DFT results

* 4H-carborundum, platinum atom occupying a carbon lattice site, polytype 4H, cubic (k) C lattice site, charge state q = +2: GGA-PBEsol (remark: from a small supercell, whose images affect the defect strongly) Pt-Si bond length (3 nearest Si atoms) 2.25 Å, k_stretch(Pt–Si) for the 3 nearest Si atoms 13.8 eV/Å², separation between platinum and its 4th closest neighboring silicon atom 2.32 Å, Pt–Si stretching force constant for the 4th nearest Si atom 10.3 eV/Å²